When RbAgZrF₆ in P312 is calculated with PBEsol, the modulus of rigidity (Hill average) is 6.61 GPa, the VRH Young's modulus is 17.93 GPa, the single-crystal elastic constant C11 is 38.32 GPa, the single-crystal elastic constant C12 is 27.77 GPa and the single-crystal elastic constant C13 is 14.94 GPa.